rev-vdW-DF2 predicts that Al(dmap) adsorbed on Cu(111) (dmap: 1-dimethylamino-2-propoxide) has a shortest bond from adsorbate Al to surface Cu of 2.44 Å, a longest C-C bond length within the adsorbate of 1.53 Å, a Al-O bond length within the adsorbate of 1.75 Å, a C-O bond length within the adsorbate of 1.41 Å, a Al-N bond length within the adsorbate of 2.12 Å and a longest C-N bond length within the adsorbate of 1.49 Å.